We ran r2SCAN on Al3CuTi2 (R-3m) (+0.75% biaxial strain in the (11-20) plane) and found that its computed E_gap is 0.00 eV.

When NaF2H (P63/mmc) is calculated with HISS, the computed E_gap is 10.36 eV.

When NiRh5 (P4/mmm) (-2% uniaxial strain along [001]) is calculated with HSE06, the computed E_gap is 0.00 eV.

When AuNb2B2 (Cmmm) is calculated with HSE06, the computed E_gap is 0.00 eV.

We ran HSE06+D3 on boron monosulfide (Fmm2) (on the lattice of BSe) and found that its computed E_gap is 2.56 eV. Experimentally, BS (rhombohedral (r-BS), R-3m) has an optical gap of 3.1 eV (powder, absorption onset at 400 nm, p-type, UV-vis absorption).

When Ni2CaMgP2 (P-3m1) is calculated with PBEsol+DMFT, the computed E_gap is 0.00 eV.

We ran HSE06 on Ga8NP7 (P-4m2) (on the lattice of Al8NP7) and found that its computed E_gap is 1.44 eV.

When Ni2PdRuSi8 (P4/mmm) is calculated with HSE06, the computed E_gap is 0.00 eV.

We ran HSE06 on Fe2SrBaC6 (Fm-3m) (on the lattice of BaSrFe2O6) and found that its computed E_gap is 0.00 eV.

We ran HSE06 on Al4N3P (P3m1) (at 9 GPa) and found that its computed E_gap is 0.00 eV.

When Hg2Zn2SSeTe2 (Cmm2) is calculated with r2SCAN, the computed E_gap is 0.22 eV.

We ran r2SCAN+SOC on Nb2Ta2CN (Imm2) (on the lattice of Ta2Mo2CN) and found that its computed E_gap is 0.00 eV.

We ran PBEsol on TaSc2C2 (C2/c) and found that its computed E_gap is 0.00 eV.

We ran TPSSh on ordered AlAs0.5P0.5 (C222) and found that its computed E_gap is 2.00 eV.

We ran HISS on SnZn2AuBa (I4mm) and found that its computed E_gap is 0.00 eV.

We ran HSE06 on Sn2CdPb2S5 (R-3m) and found that its computed E_gap is 0.64 eV.